First-principles data

## Al1 N1, Be-on-Al substitution paired with a N-site vacancy, charge +2, Cs symmetry, atom: the defect's Be, with 3 N as neighbours
r2SCAN meta-GGA results
on-site force constant along the stiffest axis (all other atoms fixed): 15.8 eV/Å²
on-site force constant along the intermediate principal axis (all other atoms fixed): 14.9 eV/Å²
on-site IFC (softest axis, other atoms fixed): 10.2 eV/Å²